We ran MGGAC on Y₂SeH₄ in R3̄m and found that its mean electron mass is 0.55 m_e.